Crystal, Case, Theory, Remark, Result
dissociation of adsorbed Mo(cyclo[CCHCHCHCH])(CO)2(NO) into Mo(CO)2(NO)* and cyclo[CCHCHCHCH]* on Mo(110), -, r2SCAN+rVV10//rev-vdW-DF2, "the same calculation in rev-vdW-DF2 missed its lab check; a ligand is bound by another atom than usual; an adsorbate's ring lies on the surface, and has nearly left its metal; the barrier may be far too high, as the path may not begin at the reactant's lowest pose", barrier height from the adsorbed reactant to the transition state 1.42 eV
F-43m GaSb host with carbon incorporated at 1.56% of the gallium lattice positions (2.7×10²⁰ cm⁻³), "periodic array of neutral dopants, at the undoped r2SCAN+rVV10 lattice, no spin-orbit coupling", LAK on r2SCAN geometries, not checked against measurements, "energy shift of the top of the valence band on doping, with the cores of the host atoms lined up -0.016 eV; spectral weight retained by the valence band edge 98 %; projection of the VBM state onto C 0.3 %"
amorphous 1:3:2 indium-gallium-zinc oxide, "O atom (bonded to 1 In, 1 Ga and 2 Zn; 3.27 Å from the defect) at an O vacancy holding two H (charge 0; as two H on metals; the missing O was bonded to 1 Ga and 3 Zn; nearest metals Zn at 1.7 Å, Zn at 2.0 Å, Ga at 2.3 Å, Zn at 2.9 Å and Ga at 3.2 Å)", HSE06 on r2SCAN geometries, such values missed their lab check; a learned potential made the glass, ¹⁷O quadrupole coupling C_Q (eQV_zz/h) 3.18 MHz
atomic Al adsorbed on Al-terminated θ-CuAl2(001) precovered with 8.2 F per nm², 1.83 nm² cell, r2SCAN+rVV10//rev-vdW-DF2, the same calculation in rev-vdW-DF2 missed its lab check on clean surfaces; the surface itself rearranges; may include a further rebuilding of the surface, formation energy referenced to solid Al 0.51 eV
"SiO2(101) (α-cristobalite, 4.9 single silanols/nm²)", "band of the Hf-O stretch of OH bonded to Hf (mixed with the bend of OH bonded to Hf; the 3rd highest in wavenumber of 3 such; 2 modes per cell) at the reacting site before the step Hf-O-H* + SiCl4 → Hf-O-SiCl3* + HCl (earlier: HfCl4 binds at O-H and loses Cl as HCl, then H2O replaces the grafted group's Cl with OH, releasing HCl (three times)), 1.6 nm² cell", rev-vdW-DF2, -, bond length averaged over the stretching bonds 2.028 Å
reaction SiH2Cl2* → SiH2Cl* + Cl* on Ni-terminated δ-Ni2Si(100) (axes b < a < c) precovered with 5.7 Cl per nm², 1.05 nm² cell, RPBE//rev-vdW-DF2, "the layer rearranges into a higher form than its reference, and a lower one may exist; the barrier may be too high, as the path starts above the reactants' lowest state", barrier height from the adsorbed reactant to the transition state 0.88 eV
amorphous In-Ga-Zn oxide (In:Ga:Zn = 5:1:3), "O atom (bonded to 3 In and 1 Zn at 1.99 to 2.35 Å), defect-free, quenched sample 6", DFT (r2SCAN), such values missed their lab check; a learned potential made the glass, ¹⁷O quadrupole coupling C_Q (eQV_zz/h) 2.97 MHz; electric-field-gradient (EFG) asymmetry η 0.49
Pca2₁ Hf0.5Zr0.5O2 with 6.25% Sn on the cation sites, "(001) film at 0% biaxial strain, one quasi-random Hf15Zr15Sn2O64 cell, uniform polarization reversal with oxygen crossing the cation planes, through Pbcm", DFT (LDA), not checked against measurements, ferroelectric switching energy barrier 148.8 meV per formula unit; end-point energy difference of the switching path (final minus initial) at fixed dopant arrangement 0.5 meV per formula unit; spontaneous polarization P_s (half the switched charge along c) 68.0 μC/cm2